First-principles data

Compound & Symmetry & Method & Remark & Total energy with respect to the C2 structure [meV atom⁻¹] \\
\hline
TeSe2 & No. 166 & rev-vdW-DF2 & - & 16.84 \\
TeS2 & P-3m1 & HSE06+D3 & doubtful: two programs disagree under rev-vdW-DF2 & 119.5 \\